Calculated properties

We ran rev-vdW-DF2 on AsEt3 adsorbed on bare Cu(111) (coverage 0.67 per nm², intact) (remark: the same calculation in r2SCAN+rVV10 missed its lab check) and found that its adsorption energy (negative if bound) is -1.46 eV.